| Formula | Symmetry | Theory | Remark | Result |
|---|---|---|---|---|
| Se2 Te2 V1 W1 | P-6m2, no. 187 | DFT (PBE) | doubtful: it includes the strain energy of another functional's geometry | energy of formation -0.33 eV per atom |
| S1 Se1 Ti1 | P3m1, no. 156 | PBE+D3(BJ) | - | density 4.560 g/cm³; mean distance to the nearest neighbour 2.451 Å; lattice constant a 3.418 Å; lattice constant c 5.720 Å; mean distance from the Ti site to its 6 nearest neighbours 2.477 Å |